Simulation summary

| Formula | Space group | Case | Functional | Remark | Result |
|---|---|---|---|---|---|
| tungsten ditelluride | - | freestanding sheet, in-plane strain: -0.8%, biaxial | LAK | - | energy relative to the unstrained cell 1.647 meV/atom; mean in-plane stress, positive in tension -0.860 N/m |
| NbSe2Br2 | C2/m | +1.2% biaxial strain in the (001) plane | PBE+D3(BJ) | doubtful | static dielectric constant 8 |
| Ga2Al3As5 | I-4m2 | at 6 GPa | GGA-PBE | doubtful | electron effective mass 0.34 m_e |
| W2GeSi3 | Cm | (001) plane strained biaxially by -1.2% | MACE-MPA-0 (machine-learned potential) | - | volume 14 Å³/atom |
| Cd3ZnSe4 | Pm | - | GGA-PBEsol | - | volume 27 Å³/atom |
| HfNiSi | F-43m | - | GGA-PBEsol | - | calculated smallest direct gap 1.115 eV |
| PtNiGeSi | Pm | -1% biaxial strain in the (010) plane | GGA-PBE | - | volume 14 Å³/atom |
| Mg2CeCu9 | P63/mmc | (11-20) plane strained biaxially by -3% | LDA | - | strain normal to the (11-20) plane 3.022 % |